Simulation summary

Compound  Symmetry  System  observed  Functional  Remark  Result
tetragonal Cu2AuInTiSe4  P-42m  -  -  hybrid DFT (HSE06)  -  density 5.784 g/cm³; mean distance to the nearest neighbour 2.508 Å; lattice constant a 6.059 Å; lattice constant c 6.276 Å; mean distance from the Au site to its 4 nearest neighbours 2.699 Å
monoclinic Ag2HgSiS3Te  Cm  -  -  hybrid DFT (HSE06)  -  shortest distance from Si to its first shell of neighbours 2.130 Å; longest distance from Si to its first shell of neighbours 2.133 Å
tetragonal La2CoNiC  P4/mmm  -  -  DFT-PBEsol  without LO-TO splitting  top optical phonon 843 cm-1
tetragonal Mg3CdSn2S6  P4mm  -  -  HSEsol  -  calculated band gap 0.32 eV
Ca2CdAuZn4  Pm  -  -  DFT-PBEsol  doubtful: it relaxed to a cell whose proportions differ from the given one's by over 8%  volume 19.6 Å³/atom
LaGaB2O6  R-3  -  -  SevenNet-0 (machine-learned potential)  -  shear modulus (Hill average) 52.69 GPa; Young's modulus (Hill average) 140.1 GPa; elastic constant C11 266.2 GPa; elastic constant C12 115.4 GPa; elastic constant C13 92.00 GPa; elastic constant C33 155.6 GPa
rhombohedral Pb6ZnSTe6  R3m  -  -  PET-OMAD-S (machine-learned potential)  -  bulk modulus 44 GPa
tetragonal ZnInAlTe4  I-4  -  -  PET-OMAD-S (machine-learned potential)  -  elastic constant C44 25.51 GPa; Poisson's ratio (Hill average) 0.249; longitudinal speed of sound in a polycrystal 3.117 km/s; transverse speed of sound in a polycrystal 1.803 km/s; elastic Debye temperature 188.7 K
MoAsP  Pca21  +1% biaxial strain in the (001) plane  -  PET-MAD-S 1.6 (machine-learned potential)  -  energy relative to the unstrained cell 3.254 meV/atom; mean in-plane stress, positive in tension 3.079 GPa
W2N3Cl3  Pm  -  -  r2SCAN+rVV10  -  mean distance from the Cl site to its first shell of neighbours 2.958 Å
rhombohedral MgCoNi3O8  R-3m  -  -  v2-sregTM  -  density of states within about 0.4 eV of the Fermi level 0.653 states/eV per atom
orthorhombic VNi  Amm2  -  -  DFT (r2SCAN)  -  volume 11.7 Å³/atom
rhombohedral Ga5NAs3Bi  R3m  -  -  PET-OMat-S (machine-learned potential)  without LO-TO splitting  top optical phonon 539 cm-1
rhombohedral Ca2Hf7O16  R-3  -  -  DFT-PBEsol  -  energy of formation -3.62 eV/atom
triclinic NiAg2Cu2Ir2  P1  P1 ordered phase, 68% dissimilar pairs  -  WC  -  density of states within about 0.4 eV of the Fermi level 1.110 states/eV per atom
monoclinic Sc2V2AsP3O16  Cm  FM state  -  DFT (r2SCAN)  -  lattice constant a 15.13 Å; lattice constant b 5.337 Å; lattice constant c 7.951 Å; density 3.715 g/cm³; mean distance to the nearest neighbour 1.640 Å; β of the conventional cell 121.0 °
trigonal Sn2VSSe5  P3m1  -  -  r2SCAN+D3(BJ)  doubtful: the average over energy may be far from the value at the Fermi level itself, and can even change the other way  density of states within about 0.2 eV of the Fermi level 0.293 states/eV per atom
Mg3Cd2HgTe6  Cm  -1.5% uniaxial strain along [100]  -  hybrid DFT (HSE06)  -  volume 34.4 Å³/atom
D03-ordered Fe3Al  -  uniaxially strained by +1.5% along [110]  unstrained Fe3Al (D03, Fm-3m): ordered moment = 1.46 μB (for Fe, Fe1 site)  MS-B86bl  doubtful: the cells may differ in a second way, such as a distortion that only some of them made, so their differences needn't come from the stated change  density of states within about 0.2 eV of the Fermi level 0.688 states/eV per atom; mean Fermi velocity 3.254 10⁵ m/s; spin polarisation near the Fermi level -44.12 %; largest spin moment on one atom 2.426 μB; energy relative to the unstrained cell -14.53 meV/atom; uniaxial stress, positive in tension -7.518 GPa
rhombohedral NaCl3  R-3m  -  -  DD-r2SCANH  -  calculated band gap 5.09 eV
hexagonal Zn3S2Se  P63mc  at 2 gigapascals  -  DFT (LDA)  -  calculated band gap 1.53 eV
triclinic RbKH2S2O6  P1  -  -  DFT (r2SCAN)  -  mean electron mass 1.46 m_e
trigonal LuInPbCl6  P312  -  -  DFT-PBEsol  doubtful  mean electron mass 0.92 m_e
tetragonal Pb2SnO4  I4/mmm  at 3 gigapascals  -  HSE06+BSE  -  median energy of the optical transitions 5.416 eV